Simulation summary

formula  symmetry  functional  result
Co2P3O10  P21/m, monoclinic  r2SCAN+U  DOS effective mass md* of the conduction band 10 m0; effective DOS Nc (T = 300 K) 8e+20 cm⁻³; spacing of the two lowest conduction bands in the spin channel of the CBM 0.00 eV; effective hole mass 2.6 m0; hole DOS effective mass 11 m0; hole effective density of states (Nv) at room temperature 8.8e+20 cm⁻³
intermetallic SrIrIn  Pnma, orthorhombic  r2SCAN meta-GGA  absolute value of eQV_zz/h at the indium nucleus 88.9 MHz; In NQR frequency ν_NQR (highest line) 14.3 MHz
BiCmO3  C2/m, monoclinic  r2SCAN meta-GGA  Bader partial charge averaged over Bi sites 1.86 e; average Bader charge of Cm 2.09 e; Bader partial charge averaged over O sites -1.32 e
intermetallic Sc2NiIrAl4  Amm2, orthorhombic  r2SCAN meta-GGA  C11 169 GPa; C12 107 GPa; C13 77.0 GPa; C22 200 GPa; C23 76.2 GPa; C33 189 GPa